Simulation summary

| crystal | case | method | remark | result |
|---|---|---|---|---|
| amorphous HfO2 with 6.7 OH per nm² | reaction O-H* + HfCl4 → O-HfCl3* + HCl at a full inhibitor layer of CF3C2H4SH (bound by CF3C2H4SH + OH* → C3H4SF3* + H2O; 3.3 per nm²), less one molecule per cell,, 1.19 nm² cell | r²SCAN+rVV10 | not checked against measurements; one patch of a glass that a learned potential made | energy of the transition state with respect to the separated reactants -0.69 eV; E_a from the adsorbed state 0.88 eV; increase in TS energy caused by the inhibitor, relative to the uninhibited surface, each at its best site 0.95 eV; reaction energy to the adsorbed products, relative to the separated reactants -0.82 eV; overall energy change of reaction from isolated reactants to isolated products -0.49 eV |
| bare W(110) | reaction SiMe2(tBu)(NMe2) → SiMe2(tBu)* + NMe2* (SiMe2(tBu)(NMe2) = (tert-butyl)(dimethylamino)dimethylsilane), 1.13 nm² cell | rev-vdW-DF2//r²SCAN+rVV10 | not checked against measurements | reaction energy to the adsorbed products, relative to the separated reactants -2.06 eV |
| bare Ru(0001) slab | bis(cyclopentadienyl)cobalt adsorbed on a full inhibitor layer of acetylacetone (enol) (bound by Hacac → C5H7O2* + ½ H2; 2.5 per nm²), in-plane cell area 1.57 nm², pressure of the gas 10 Pa | transition-state theory on optB88-vdW//r²SCAN+rVV10 | not checked against measurements; with estimated vibrations | log10(equilibrium coverage) of the molecularly adsorbed species at 250 °C, as a fraction of sites and with reactions neglected -2.6 |
| non-crystalline Al2O3 with 7.2 surface OH groups per square nanometer | diethylzinc adsorbed on a full inhibitor layer of aniline (bound by aniline + OH* → C6H6N* + H2O; 4.5 per nm²), slab cell with a surface area of 1.11 nm² | transition-state theory on HSE06-D3(BJ)//r²SCAN+rVV10 | not checked against measurements; one patch of a glass that a learned potential made; the slab has a lower form; with estimated vibrations | log10 of the rate coefficient for molecular desorption in s⁻¹ at 150 °C 12.3 |
| amorphous MoO3 with 4.1 OH per nm² (a model of molybdenum's native oxide), carrying the product of O-H* + MoCl5 → O-MoCl4* + HCl (with that O pulled off the surface) | reaction MoOCl4* + H2 → MoHCl4(OH)*, 1.46 nm² cell | r²SCAN+rVV10 | not checked against measurements; one patch of a glass that a learned potential made; the precursor's own reaction is doubtful | reaction energy to the adsorbed products, relative to the separated reactants 0.82 eV |
| bare Cu(111) slab | (cyclopentadienyl)tris(dimethylamido)hafnium adsorbed on a full inhibitor layer of (dimethylamino)dimethyl(octyl)silane (bound by SiMe2(nOct)(NMe2) → SiC12H28N* + ½ H2; 1.3 per nm²), less one molecule per cell,, slab cell with a surface area of 1.48 nm² | rev-vdW-DF2//r²SCAN+rVV10 | not checked against measurements | energy of molecular adsorption, with negative values meaning bound -1.18 eV |
| (2×1)-O/Mo(110) with 1/2 ML of O at 3-fold sites | bis(ethylcyclopentadienyl)ruthenium adsorbed on a full inhibitor layer of aniline (bound by aniline → C6H6N* + ½ H2; 3.9 per nm²), less one molecule per cell,, slab cell with a surface area of 1.82 nm² | transition-state theory on r²SCAN+rVV10 | not checked against measurements; with estimated vibrations | activation energy for molecular desorption from the Arrhenius equation at 250 °C 0.70 eV; log10 of the prefactor of molecular desorption in s⁻¹ at 250 °C 18.2; log10 of the rate coefficient for molecular desorption in s⁻¹ at 150 °C 9.9; log10 of the rate coefficient for molecular desorption in s⁻¹ at 250 °C 11.5; log10 of the rate coefficient for molecular desorption in s⁻¹ at 350 °C 12.6 |
| clean ruthenium (0001) versus OH-terminated amorphous TiO2 (4.1 OH/nm²) | initial uptake of bis(acetylacetonato)dicarbonylruthenium with no inhibitor, precursor partial pressure 10 Pa | transition-state theory on optB88-vdW//r²SCAN+rVV10 (no better than guessing on published processes) | r2SCAN+rVV10 missed its lab check on sticking probabilities; first steps on ideal surfaces, not a film's selectivity; one patch of a glass that a learned potential made; the limits are for a further step that takes 1 s or no time; this approach missed its lab check on selectivity; uptake on Ru(0001) may be too high | lower limit of log10 of the uptake-rate ratio Ru(0001)/TiO2 at 150 °C 0.0; lower limit of log10 of the uptake-rate ratio Ru(0001)/TiO2 at 250 °C 0.4; lower limit of log10 of the uptake-rate ratio Ru(0001)/TiO2 at 350 °C 1.3; upper limit of log10 of the uptake rate on Ru(0001) over that on TiO2 at 150 °C 8.7; upper limit of log10 of the uptake rate on Ru(0001) over that on TiO2 at 250 °C 8.8; upper limit of log10 of the uptake rate on Ru(0001) over that on TiO2 at 350 °C 8.5 |